First-principles data

Q: What does r²SCAN+rVV10 give for CaBa3S4 (Cmmm)?
A: The highest phonon frequency is 286 cm-1, the highest longitudinal phonon frequency at gamma is 286 cm-1, the mean phonon frequency is 144 cm-1, the Debye temperature of the mean phonon frequency is 277 K, the widest phonon gap is 0 cm-1 and the zero point energy is 26.8 meV/atom.

Task: estimate the r²SCAN result for VHf6Sb2 (P-62m).
Answer: volume 21.1 Å³ per atom

Task: estimate the r²SCAN result for La2SiO5 (C2/c).
Answer: mean on site force constant (La) 202 N/m, mean on site force constant (Si) 705 N/m and mean on site force constant (O) 226 N/m

Task: estimate the r²SCAN result for CaSiTeO6 (P312).
Answer: refractive indices for light polarised (across c) 1.845 and refractive indices for light polarised (along c) 1.690

Task: estimate the HSE06 with spin–orbit coupling result for W2Se3S (P-6m2).
Answer: undoped conductivity over relaxation time (a, 600 K) 0.0055 ×10¹⁸ per Ω m s and undoped conductivity over relaxation time (a, 900 K) 0.11 ×10¹⁸ per Ω m s

Task: estimate the r²SCAN result for GaPtY (Pnma).
Answer: vibrational free energy (50 K) 23 meV/atom, vibrational free energy (100 K) 18 meV/atom, vibrational free energy (200 K) -7 meV/atom, vibrational free energy (298 K) -42 meV/atom, vibrational free energy (600 K) -196 meV/atom and vibrational free energy (1000 K) -460 meV/atom

Task: estimate the r²SCAN result for ZnCuP2O7 (P-1) (at 300 K).
Answer: lattice thermal conductivity (a) 5.4 W/(m K), lattice thermal conductivity (b) 5.5 W/(m K) and lattice thermal conductivity (c) 3.2 W/(m K)

Task: estimate the HSE06 with spin–orbit coupling result for holes in SnGeS2 (Pmc21).
Answer: highest power factor over relaxation time (300 K) 9.0 ×10¹⁰ W/(m K² s), highest power factor over relaxation time (600 K) 29 ×10¹⁰ W/(m K² s) and highest power factor over relaxation time (900 K) 50 ×10¹⁰ W/(m K² s)